Computed values

## hydroxylated (1̄11) face of monoclinic-phase ZrO₂ bearing 4.5 bridging OH groups per square nanometer, surface O atom (bonded to 2 Zr, and to O of the adsorbate; 0.3 Å below the adsorbate-free surface's top heavy atom) beside adsorbed atomic O, adsorbed at an areal density of 0.75/nm²
PBEsol ΔSCF on r2SCAN+rVV10 geometries results
remark: its lab check passed, but had no case like this; a bond of the surface opens; less sure, as electrons probably drifted into a level that the hole pulls down
O 1s binding energy (referenced to the vacuum level of the adsorbate-free surface, calibrated to one measured line): 536.69 eV
ΔBE(O 1s) vs. the substrate peak: 1.86 eV

## amorphous oxide with a metal composition of In:Ga:Zn = 10:1:1, In atom (bonded to 5 O; 3.27 Å from the defect) at interstitial H (charge +1; as a hydroxyl; nearest metals In at 2.7 Å, In at 2.7 Å, In at 2.9 Å, Zn at 3.1 Å and In at 3.1 Å)
r2SCAN results
remark: such values missed their lab check, which had only other elements; a learned potential made the glass
¹¹⁵In NQCC (C_Q): 207 MHz
quadrupolar asymmetry: 0.70

## amorphous In-Ga mixed oxide with a molar In-to-Ga ratio of 1:5, Ga atom (bonded to 5 O; 3.13 Å from the defect) at an O vacancy holding two H (charge +2; as one H on metal and a hydroxyl; the missing O was bonded to 1 In and 2 Ga; nearest metals Ga at 1.8 Å, Ga at 1.9 Å, In at 2.3 Å, Ga at 3.1 Å and Ga at 3.3 Å)
LAK on r2SCAN geometries results
remark: such values missed their lab check; a learned potential made the glass; the sign means little, as η is near 1
⁷¹Ga quadrupole coupling constant (C_Q): 10.1 MHz

## V_N near the SiO₂/GaN(11̄00) interface, depth 3.3 Å in GaN from interface 1, 4 Ga nearest neighbours
HSE06 results
remark: one site in one model; this method missed its lab check; includes rebonding
trap energy ET − Ev in GaN band-edge reference, vertical transition +1 → 0: 3.88 eV
lattice relaxation energy following the vertical +1 → 0 transition: 0.86 eV
trap energy ET − Ev in GaN band-edge reference, vertical transition 0 → +1: 1.93 eV
lattice relaxation energy following the vertical 0 → +1 transition: 1.10 eV
ΔQ between the relaxed geometries of charge states +1 and 0: 6.7 amu^½ Å

## Mo(110) with O occupying threefold hollows at half-monolayer coverage, (2×1), band of the Mo-O stretch of OH bonded to three Mo (one mode per cell) at the reacting site after the step H2O → OH* + H* (H2O dissociates at a bond to H), 1.1 nm² surface cell
PBEsol results
remark: not checked against measurements; the product may have lower forms
integrated IR absorption intensity per cell, polarised along the surface normal: 1.2 km/mol

## Si₂H₆* on Mo₃Si(110) (Si-terminated) with 14.8 F per nm² pre-adsorbed, supercell area of 1.35 nm²
rev-vdW-DF2 results
remark: this method missed its lab check on clean surfaces; the surface itself rearranges; the layer rearranges into a lower form than its reference; it may split as it lands; may include a further rebuilding of the surface
energy of adsorption (negative = exothermic): -0.30 eV

## AlH(CH₃)₂* on Al₃Ti(110) (Al-terminated) with 8.6 Br per nm² pre-adsorbed, supercell area of 1.4 nm²
rev-vdW-DF2 results
remark: the surface itself rearranges; the layer rearranges into a lower form than its reference; an adsorbed state may be short-lived; the layer has a lower arrangement that the search missed; may include a further rebuilding of the surface
q_ads (Bader): 0.02 e
adsorption-induced work function change: -0.26 eV
highest unscaled harmonic adsorbate frequency ω_max: 3033 cm⁻¹

## an N vacancy with added 2 H near the interface of pseudomorphic Al0.25Ga0.75N on GaN(0001), 1.6 Å into the GaN from interface 1, the Ga face, (0001), of GaN against Al0.25Ga0.75N
HSE06 results
remark: one site in one model; not checked against measurements
ΔE(passivation) with H₂ molecules as the source or sink of atoms, for εF at midgap in GaN (negative values exothermic): 0.36 eV

## hexagonal lanthanum sesquioxide, Ge substituting for La (GeLa), charge -3, atom: O with 1 Ge at 2.09 Å and 5 La at 2.60 to 2.90 Å, 2.1 Å from the defect
PBEsol ΔSCF on r2SCAN geometries results
remark: such values missed their lab check
O 1s binding energy shift with respect to the corresponding site in the pristine bulk: 0.31 eV
ΔEB(O 1s) relative to the perfect-crystal O site average: 0.05 eV

## cobalt disilicide (Fm3̄m, no. 225), interstitial O (Oᵢ), with one cobalt atom dislodged from its original site
r2SCAN results
remark: another form may be the real one; another form has nearly the same energy
Δr(O, nearest ideal Co site): 0.97 Å

## zinc-blende GaAs (F-43m), Zr on Ga's site, neutral, 1 unpaired electron, 1e20 defects/cm³
r2SCAN + T-matrix and Boltzmann transport results
remark: this method missed its lab check; leaves out scattering by the defect's spin or reorientation
relative decrease in lattice thermal conductivity κL at room temperature: 62 %
defect-induced thermal resistivity at room temperature: 39 m K/kW

## F_O defect in a-In-Zn-O (In/Zn = 2/1), O site, first-shell In at 2.05, 2.10, 2.20 and 2.34 Å in the undefected cell
HSE06 results
remark: a learned potential made the glass; not checked against measurements; one site in one model
Fermi level, counted upwards from the conduction band minimum, at which the ion takes two electrons and parts into a neutral O vacancy and a distant ion (charge +1): 0.87 eV

## third intermediate along the aqueous HF₂⁻ etching pathway of Sc₂O₃, modeled as Sc-O bond cleavage in the ScF₂(H₂O)-OSc(OH)₂(H₂O) cluster, 3 further explicit waters, etchant at 1 mol/L, a path on which the metal first binds the new group; at this point: with the bond whole and a new group other than water on the metal
ωB97M-V/SMD//B3LYP-D4 results
Wiberg bond order between the central Sc and the leaving O: 0.20
IAO partial charge of the central Sc: 1.42 e
leaving-oxygen IAO charge: -0.70 e

## GaAlAs₂:C (P-4m2, [C] = 6.8×10²⁰ cm⁻³, 6.25% of Al sites), ordered alloy, periodically repeated neutral dopants, lattice constants fixed at the undoped r2SCAN values, no SOC
r2SCAN results
remark: not checked against measurements
doped-to-undoped conduction band velocity ratio at the filling level for one electron per dopant, corrected for supercell band folding: 0.90
spectral weight of the unfolded conduction band at the level corresponding to one electron per dopant: 81 %
carbon admixture in the conduction band at the level reached if each dopant gave one electron: 5.0 %
host CB weight on the substitution site before doping (at EF for one electron per dopant): 0.9 %

## cobalt monoaluminide (Pm3̄m, no. 221)
r2SCAN results
Bader charge of Co on the site beside 8 Al and 6 Co: -2.04 e
Bader charge of Al on the site beside 8 Co and 6 Al: 2.04 e

## tetragonal (P4mm) BaTiO₃(001) sandwiched between SrO-terminated SrMoO₃(001) electrodes under short-circuit conditions, 17 cation layers, TiO₂-terminated, cubic perovskite SrMoO₃ strained to match the film, abrupt interfaces, single domain
PBEsol in Quantum ESPRESSO on r2SCAN+rVV10 geometries results
remark: the same calculation in HSE06 missed its lab check; carriers spilled into the film in r2SCAN+rVV10, so barriers and fields reflect a pinned band edge, not the interface
electron Schottky barrier height with polarization pointing away from the interface: 0.10 eV
electron barrier height for polarization directed toward the interface: -0.31 eV
hole SBH at the interface on the tail side of the polarization vector: 1.72 eV
p-type Schottky barrier with polarisation pointing towards the interface: 2.13 eV

## amorphous ZnSnO3, reaction Zn-O + H2 → Zn-H + H-O of one molecule with one Zn-O bond, at one 1.99 Å bond picked as typical, with the attacked Zn bonded to 4 O, and the leaving O to 4 Zn at angles of 90°, 109° and 113° to the bond
r2SCAN on r2SCAN+rVV10 geometries results
remark: barely checked against measurements; a learned potential made the glass; other bonds change too; probably about 0.2 eV too low, to judge by coupled cluster on molecules; the search is unsure in glasses with a metal; reducing the cations instead may be far more favourable; includes the molecule's move from another atom, where it may react more easily; a higher saddle may lie on the way
activation energy relative to the molecule's lowest-energy state next to the bond: 0.56 eV

## sinoite (disilicon dinitride oxide), B substituting for Si (BSi), overall spin moment 1 μB when the defect charge is 0, 0 μB when it is -1
HISS results
remark: from an extrapolated curve; such barriers missed their lab check, and real ones can be far lower
Eb,p (classical, CC diagram, q = -1 before capture): 0.08 eV

## tetragonal strontium titanium trioxide (I4/mcm, no. 140), Ag substituting for Ti (AgTi), charge -2, spin 1/2, about Ci symmetry, nucleus: Ti with 6 O at 1.84 to 2.01 Å, 3.89 Å from the atom with the most spin, mean of 2 alike
DD-PBE0 on HSE06 geometries results
remark: not checked against measurements; some of the distortion may be the host's own
⁴⁷Ti quadrupolar coupling constant: -20.1 MHz

## amorphous oxide with a metal composition of In:Ga:Zn = 3:1:2, Zn atom (bonded to 4 O; 2.83 Å from the defect) at an O vacancy holding one H (charge -1; as H on metal; the missing O was bonded to 3 In; nearest metals In at 1.9 Å, In at 2.2 Å, In at 2.2 Å, Zn at 3.5 Å and Zn at 3.5 Å)
HSE06 on r2SCAN geometries results
remark: such values missed their lab check; a learned potential made the glass; it may ionize in a larger cell; metals trap two of the electrons, and in HSE06 such forms are almost never as stable as charge +1; includes a lasting rearrangement of the glass
⁶⁷Zn quadrupole coupling constant (C_Q): -19.6 MHz

## Mg/Ge co-doped rocksalt AlN with 8.33% Mg and 8.33% Ge on the cation sites, stress-free, Al₄₀Mg₄Ge₄N₄₈ SQS supercell, one configuration
r2SCAN+rVV10 results
effective coordination number around Al: 6.0
average bond distance of Al to its bonded neighbors: 2.025 Å
effective coordination number around Ge: 5.9
average bond distance of Ge to its bonded neighbors: 2.006 Å
effective coordination number around Mg: 6.0
average bond distance of Mg to its bonded neighbors: 2.111 Å

## O interstitial defect in the vicinity of the monoclinic HfO₂(001)/a-SiO₂ interface, 6.3 Å into the monoclinic HfO2 from interface 1, bonded to 3 Hf + 1 O at charge +2, bonded to 3 Hf at charge -2
HISS results
remark: one site in one model; the defect moves or rebonds away from this site; its depth differs with its charge; the same calculation in HSE06 missed its lab check
effective U for charge state -1: -0.75 eV

## amorphous In-Zn mixed oxide with a molar In-to-Zn ratio of 1:5, O atom (bonded to 1 In and 3 Zn; 3.36 Å from the defect) at interstitial H (charge +1; as a hydroxyl; nearest metals Zn at 2.4 Å, Zn at 2.5 Å, Zn at 2.5 Å, Zn at 2.6 Å and In at 2.7 Å)
LAK on r2SCAN geometries results
remark: such values missed their lab check; a learned potential made the glass
¹⁷O quadrupolar coupling constant C_Q: 2.13 MHz

## amorphous In-Ga-Zn oxide (In:Ga:Zn = 2:1:3), Zn atom (bonded to 4 O at 1.92 to 2.05 Å), defect-free, quenched sample 3
r2SCAN with semicore states results
remark: such values missed their lab check; a learned potential made the glass; the sign means little, as η is near 1
⁶⁷Zn quadrupole coupling constant (C_Q): -18.6 MHz